alpha-quartz SiO2 in P3221, F on O's site next to P on Si's site, charge -1, spin 1/2, about C1 symmetry, nucleus: O with 2 Si at 1.60 to 1.67 Å, 3.69 Å from the atom with the most spin / HSE06 hybrid DFT (remark: this charge is never the stable one) / principal component of A(¹⁷O) with the smallest absolute value: -17.9 MHz / ¹⁷O HFC principal value Aii (second largest in magnitude): -18.2 MHz / largest-magnitude principal value of the ¹⁷O hyperfine tensor: -33.1 MHz / core-polarisation term of the isotropic ¹⁷O HFCC: 3.58 MHz
HfO2 in Pca21, Al on Hf's site, charge 0, spin 1/2, about C1 symmetry, nucleus: O with 1 Al at 1.97 Å and 2 Hf at 2.36 to 2.44 Å, with the most spin / HSE06 hybrid DFT (remark: a lower, rearranged state exists; the electron may be partly the host's own) / principal component of A(¹⁷O) with the smallest absolute value: 72.9 MHz / ¹⁷O HFC principal value Aii (second largest in magnitude): 73.1 MHz / largest-magnitude principal value of the ¹⁷O hyperfine tensor: -298 MHz / core-polarisation term of the isotropic ¹⁷O HFCC: 106 MHz